Computed values

We ran r²SCAN on CaMg6Zn2 (space group P4/mmm) and found that its mean Bader basin volume (Ca) is 16.2 Å³, its mean Bader basin volume (Mg) is 17.6 Å³ and its mean Bader basin volume (Zn) is 40.2 Å³.
When Th4PdPt3 (space group Pmm2) is calculated with r²SCAN, the mean Bader basin volume (Th) is 22.5 Å³, the mean Bader basin volume (Pd) is 25.0 Å³ and the mean Bader basin volume (Pt) is 27.4 Å³.
We ran r²SCAN on MnP-type FeP and found that its mean Bader basin volume (Fe) is 9.3 Å³ and its mean Bader basin volume (P) is 13.4 Å³.
When tetragonal intermetallic TaAgAu₂ (space group P4/mmm) is calculated with r²SCAN, the mean Bader basin volume (Ta) is 14.2 Å³, the mean Bader basin volume (Ag) is 16.3 Å³ and the mean Bader basin volume (Au) is 19.4 Å³.
We ran r²SCAN on orthorhombic intermetallic Mg₂Au₅Zn (space group Pbam) and found that its mean Bader basin volume (Mg) is 5.5 Å³, its mean Bader basin volume (Au) is 22.5 Å³ and its mean Bader basin volume (Zn) is 11.9 Å³.
When LiTl3O2 (space group C2/m) is calculated with r2SCAN+rVV10, the mean Bader basin volume (Li) is 2.9 Å³, the mean Bader basin volume (Tl) is 28.1 Å³ and the mean Bader basin volume (O) is 14.7 Å³.
We ran r²SCAN on rhombohedral lanthanum scandium sulfide (LaScS₂) (space group R3m) and found that its mean Bader basin volume (La) is 23.9 Å³, its mean Bader basin volume (Sc) is 11.0 Å³ and its mean Bader basin volume (S) is 25.9 Å³.
When Zr3Rh2IrAl3 (space group P-62m) is calculated with r²SCAN, the mean Bader basin volume (Zr) is 14.0 Å³, the mean Bader basin volume (Rh) is 27.1 Å³, the mean Bader basin volume (Ir) is 32.5 Å³ and the mean Bader basin volume (Al) is 8.8 Å³.
When tetragonal intermetallic BaY₄Al₅ (space group P4/mmm) is calculated with r²SCAN, the mean Bader basin volume (Ba) is 28.8 Å³, the mean Bader basin volume (Y) is 17.9 Å³ and the mean Bader basin volume (Al) is 30.7 Å³.
When rhombohedral Ba₈P₃NI₄ (space group R3̄m) is calculated with r2SCAN+rVV10, the mean Bader basin volume (Ba) is 29.8 Å³, the mean Bader basin volume (P) is 42.5 Å³, the mean Bader basin volume (N) is 26.4 Å³ and the mean Bader basin volume (I) is 53.1 Å³.
When orthorhombic C₆H₆CrN₄S₂ (space group P2₁2₁2₁) is calculated with r2SCAN+rVV10, the mean Bader basin volume (Cr) is 10.5 Å³, the mean Bader basin volume (C) is 10.2 Å³, the mean Bader basin volume (N) is 19.0 Å³, the mean Bader basin volume (H) is 6.0 Å³ and the mean Bader basin volume (S) is 29.4 Å³.
We ran r²SCAN on CuZn3 (space group Cmcm) and found that its mean Bader basin volume (Cu) is 13.1 Å³ and its mean Bader basin volume (Zn) is 13.2 Å³.